Calculated properties

We ran r2SCAN meta-GGA on YNbNi₁₀ (Pmmm) and found that its electrons per atom (filled shells, Y 4d) is 2.3, its band centre from the Fermi level (filled shells, Y 4d) is -2.82 eV, its electrons per atom (filled shells, Nb 4d) is 4.2, its band centre from the Fermi level (filled shells, Nb 4d) is -2.93 eV, its electrons per atom (filled shells, Ni 3d) is 8.8 and its band centre from the Fermi level (filled shells, Ni 3d) is -2.17 eV.
When orthorhombic CaTiO₃ is calculated with r2SCAN meta-GGA, the mean electron effective mass is 0.92 electron masses.
When C₈H₇F₃O (P2₁2₁2₁) is calculated with r2SCAN+rVV10, the hole mass (along a) is 1.1 m_e.
When Ti₆InSi (P6̄m2) is calculated with r2SCAN meta-GGA, the density is 5.34 g/cm³.
We ran r2SCAN meta-GGA on Ca2LaSbO6 (Pc) and found that its distance to the next valence band is 0.00 eV.
We ran r2SCAN meta-GGA on SrCu₄Ag (Cmmm) and found that its bulk modulus is 87 GPa.
When Cu₂HgSnTe₂Se₂ (C2) is calculated with r2SCAN+rVV10, the band centre from the Fermi level (filled shells, Se 4p) is -3.72 eV.
We ran r2SCAN + SOC on RbF₄ (P1) and found that its r2SCAN gap with the coupling is 2.67 eV.
When CaCoZn₂Ga (P4/mmm) is calculated with r2SCAN meta-GGA, the absorption of a small sphere in water (400 to 700 nm) is 12 μm²/μm³ and the absorption of a small sphere in water (700 to 1350 nm) is 3.4 μm²/μm³.
We ran r2SCAN+rVV10 on Ba₂Cu (I4/mmm) and found that its plasma frequency is 3.37 eV, its rms Fermi velocity is 4.83 ×10⁵ m/s, its resistivity times mean free path is 21.2 ×10⁻¹⁶ Ω m², its lowest plasma frequency is 3.06 eV, its highest plasma frequency is 3.52 eV and its resistivity times mean free path along best axis is 18.7 ×10⁻¹⁶ Ω m².
We ran r2SCAN+rVV10 on Na₆MnTe₄ (P6₃mc) and found that its net magnetic moment is 0.0 μB per atom.
When VFeB (P6̄2m) is calculated with r2SCAN meta-GGA, the elastic constant (C11) is 482 GPa, the elastic constant (C12) is 97.0 GPa, the elastic constant (C13) is 167 GPa, the elastic constant (C33) is 417 GPa and the elastic constant (C44) is 223 GPa.